First-principles data

Task: estimate the PBEsol result for Cl on Al's site in Al5W (space group P6322) (the 2d Al site) (remark: not checked against measurements).
Answer: formation energy relative to that of Cl's most stable site (extreme Al-rich limit, where a native defect costs no energy) 1.38 eV, formation energy relative to that of Cl's most stable site (extreme W-rich limit, where a native defect costs no energy) 0.27 eV and formation energy relative to that of Cl's most stable site (chemical potentials midway between their two extremes) 0.27 eV

Task: estimate the RPBE result for off-center Cl on Y's site in YSi (space group Cmcm) (remark: not checked against measurements).
Answer: formation energy relative to that of Cl's most stable site (extreme Y-rich limit, where a native defect costs no energy) 5.36 eV, formation energy relative to that of Cl's most stable site (extreme Si-rich limit, where a native defect costs no energy) 0.00 eV and formation energy relative to that of Cl's most stable site (chemical potentials midway between their two extremes) 2.14 eV

Task: estimate the PBEsol result for off-center substitutional Cl at the Al site in Al2Ti (space group No. 65) (the 4j Al site, with the a axis shorter than b) (remark: not checked against measurements).
Answer: formation energy relative to that of Cl's most stable site (extreme Al-rich limit, where a native defect costs no energy) 1.67 eV, formation energy relative to that of Cl's most stable site (extreme Ti-rich limit, where a native defect costs no energy) 0.00 eV and formation energy relative to that of Cl's most stable site (chemical potentials midway between their two extremes) 0.57 eV

Q: What does r2SCAN give for the point defect Cl_i in Al3Lu (space group Pm-3m) (remark: not checked against measurements; a host atom left its site as it relaxed; may not be converged with the cell's size)?
A: The formation energy relative to that of Cl's most stable site (extreme Al-rich limit, where a native defect costs no energy) is 1.38 eV, the formation energy relative to that of Cl's most stable site (extreme Lu-rich limit, where a native defect costs no energy) is 1.79 eV and the formation energy relative to that of Cl's most stable site (chemical potentials midway between their two extremes) is 1.29 eV.

Q: What does r2SCAN give for off-center Cl_Cu in CuAl (space group C2/m) (the 2a Cu site, cell with β = 125°) (remark: not checked against measurements)?
A: The formation energy relative to that of Cl's most stable site (extreme Cu-rich limit, where a native defect costs no energy) is 0.97 eV, the formation energy relative to that of Cl's most stable site (extreme Al-rich limit, where a native defect costs no energy) is 0.67 eV and the formation energy relative to that of Cl's most stable site (chemical potentials midway between their two extremes) is 0.67 eV.

Task: estimate the PBEsol result for the point defect Cl_i in Al2Y (space group Fd-3m) (remark: not checked against measurements).
Answer: formation energy relative to that of Cl's most stable site (extreme Al-rich limit, where a native defect costs no energy) 2.18 eV, formation energy relative to that of Cl's most stable site (extreme Y-rich limit, where a native defect costs no energy) 1.56 eV and formation energy relative to that of Cl's most stable site (chemical potentials midway between their two extremes) 0.98 eV

Task: estimate the RPBE result for the point defect Cl_Si in niobium disilicide (NbSi2) (space group P6222) (remark: not checked against measurements).
Answer: formation energy relative to that of Cl's most stable site (extreme Nb-rich limit, where a native defect costs no energy) 0.00 eV, formation energy relative to that of Cl's most stable site (extreme Si-rich limit, where a native defect costs no energy) 1.26 eV and formation energy relative to that of Cl's most stable site (chemical potentials midway between their two extremes) 0.00 eV

Q: What does RPBE give for Cl replacing Pt in platinum dialuminide (space group Fm-3m, No. 225) (remark: not checked against measurements)?
A: The formation energy relative to that of Cl's most stable site (extreme Pt-rich limit, where a native defect costs no energy) is 0.00 eV, the formation energy relative to that of Cl's most stable site (extreme Al-rich limit, where a native defect costs no energy) is 0.00 eV and the formation energy relative to that of Cl's most stable site (chemical potentials midway between their two extremes) is 0.00 eV.

Q: What does r2SCAN give for Cl on Cu's site in Cu (space group Fm-3m) (remark: not checked against measurements)?
A: The formation energy relative to that of Cl's most stable site is 0.00 eV.

Q: What does RPBE give for interstitial Cl in Al2Ca (space group Fd-3m) (remark: not checked against measurements)?
A: The formation energy relative to that of Cl's most stable site (extreme Al-rich limit, where a native defect costs no energy) is 1.32 eV, the formation energy relative to that of Cl's most stable site (extreme Ca-rich limit, where a native defect costs no energy) is 1.62 eV and the formation energy relative to that of Cl's most stable site (chemical potentials midway between their two extremes) is 1.13 eV.

Task: estimate the PBEsol result for off-center Cl_Au in AuAl (space group P21/m) (the 2e Au site whose nearest neighbor is Al at 2.61 Å, cell with β = 92°) (remark: not checked against measurements).
Answer: formation energy relative to that of Cl's most stable site (extreme Au-rich limit, where a native defect costs no energy) 0.00 eV, formation energy relative to that of Cl's most stable site (extreme Al-rich limit, where a native defect costs no energy) 0.00 eV and formation energy relative to that of Cl's most stable site (chemical potentials midway between their two extremes) 0.00 eV

Task: estimate the r2SCAN result for the point defect Cl_i in titanium disilicide (TiSi2) (space group Cmcm) (remark: not checked against measurements; a host atom left its site as it relaxed).
Answer: formation energy relative to that of Cl's most stable site (extreme Ti-rich limit, where a native defect costs no energy) 4.21 eV, formation energy relative to that of Cl's most stable site (extreme Si-rich limit, where a native defect costs no energy) 2.99 eV and formation energy relative to that of Cl's most stable site (chemical potentials midway between their two extremes) 3.60 eV

Q: What does RPBE give for chlorine displaced off-center from the aluminum lattice site in cubic Al2La (space group Fd-3m) (remark: not checked against measurements)?
A: The formation energy relative to that of Cl's most stable site (extreme Al-rich limit, where a native defect costs no energy) is 2.12 eV, the formation energy relative to that of Cl's most stable site (extreme La-rich limit, where a native defect costs no energy) is 0.00 eV and the formation energy relative to that of Cl's most stable site (chemical potentials midway between their two extremes) is 0.39 eV.

Task: estimate the r2SCAN result for interstitial Cl in MoSi2 (space group I4/mmm) (remark: not checked against measurements; may not be converged with the cell's size).
Answer: formation energy relative to that of Cl's most stable site (extreme Mo-rich limit, where a native defect costs no energy) 6.15 eV, formation energy relative to that of Cl's most stable site (extreme Si-rich limit, where a native defect costs no energy) 5.78 eV and formation energy relative to that of Cl's most stable site (chemical potentials midway between their two extremes) 4.67 eV

Q: What does PBEsol give for off-center Cl on Ta's site in Ta2Si (space group I4/mcm) (remark: not checked against measurements)?
A: The formation energy relative to that of Cl's most stable site (extreme Ta-rich limit, where a native defect costs no energy) is 3.09 eV, the formation energy relative to that of Cl's most stable site (extreme Si-rich limit, where a native defect costs no energy) is 0.00 eV and the formation energy relative to that of Cl's most stable site (chemical potentials midway between their two extremes) is 0.19 eV.

Q: What does r2SCAN give for off-center substitutional Cl at the Ru site in RuSi (space group No. 221) (remark: not checked against measurements)?
A: The formation energy relative to that of Cl's most stable site (extreme Ru-rich limit, where a native defect costs no energy) is 1.05 eV, the formation energy relative to that of Cl's most stable site (extreme Si-rich limit, where a native defect costs no energy) is 0.00 eV and the formation energy relative to that of Cl's most stable site (chemical potentials midway between their two extremes) is 0.32 eV.

Q: What does PBEsol give for the point defect Cl_i in osmium monosilicide (OsSi) (space group Pm-3m) (remark: not checked against measurements; may not be converged with the cell's size)?
A: The formation energy relative to that of Cl's most stable site (extreme Os-rich limit, where a native defect costs no energy) is 5.92 eV, the formation energy relative to that of Cl's most stable site (extreme Si-rich limit, where a native defect costs no energy) is 5.60 eV and the formation energy relative to that of Cl's most stable site (chemical potentials midway between their two extremes) is 4.77 eV.

Task: estimate the PBEsol result for Cl on Zr's site in Al3Zr (space group Pm-3m) (remark: not checked against measurements).
Answer: formation energy relative to that of Cl's most stable site (extreme Al-rich limit, where a native defect costs no energy) 0.00 eV, formation energy relative to that of Cl's most stable site (extreme Zr-rich limit, where a native defect costs no energy) 0.21 eV and formation energy relative to that of Cl's most stable site (chemical potentials midway between their two extremes) 0.00 eV

Task: estimate the PBEsol result for a substitutional Cl impurity at the Al site in cubic AlOs (space group Pm-3m) (remark: not checked against measurements).
Answer: formation energy relative to that of Cl's most stable site (extreme Os-rich limit, where a native defect costs no energy) 0.00 eV, formation energy relative to that of Cl's most stable site (extreme Al-rich limit, where a native defect costs no energy) 1.82 eV and formation energy relative to that of Cl's most stable site (chemical potentials midway between their two extremes) 0.75 eV

Q: What does PBEsol give for Cl on Mo's site in Mo (space group Im-3m) (remark: not checked against measurements)?
A: The formation energy relative to that of Cl's most stable site is 0.00 eV.

Task: estimate the RPBE result for the point defect Cl_Ni in Ni5Al3 (space group Cmmm) (the 4e Ni site, with the a axis shorter than b) (remark: not checked against measurements).
Answer: formation energy relative to that of Cl's most stable site (extreme Ni-rich limit, where a native defect costs no energy) 0.53 eV, formation energy relative to that of Cl's most stable site (extreme Al-rich limit, where a native defect costs no energy) 0.00 eV and formation energy relative to that of Cl's most stable site (chemical potentials midway between their two extremes) 0.10 eV

Task: estimate the RPBE result for Cl on Sc's site in Al3Sc (space group Pm-3m) (remark: not checked against measurements).
Answer: formation energy relative to that of Cl's most stable site (extreme Al-rich limit, where a native defect costs no energy) 0.00 eV, formation energy relative to that of Cl's most stable site (extreme Sc-rich limit, where a native defect costs no energy) 2.17 eV and formation energy relative to that of Cl's most stable site (chemical potentials midway between their two extremes) 0.69 eV

Q: What does PBEsol give for off-center Cl_Ta in tantalum disilicide (TaSi2) (space group P6222) (remark: not checked against measurements)?
A: The formation energy relative to that of Cl's most stable site (extreme Ta-rich limit, where a native defect costs no energy) is 4.77 eV, the formation energy relative to that of Cl's most stable site (extreme Si-rich limit, where a native defect costs no energy) is 0.00 eV and the formation energy relative to that of Cl's most stable site (chemical potentials midway between their two extremes) is 1.66 eV.

Q: What does RPBE give for Cl replacing Al in ruthenium aluminide (space group Pm-3m, No. 221) (remark: not checked against measurements)?
A: The formation energy relative to that of Cl's most stable site (extreme Ru-rich limit, where a native defect costs no energy) is 0.00 eV, the formation energy relative to that of Cl's most stable site (extreme Al-rich limit, where a native defect costs no energy) is 1.63 eV and the formation energy relative to that of Cl's most stable site (chemical potentials midway between their two extremes) is 0.59 eV.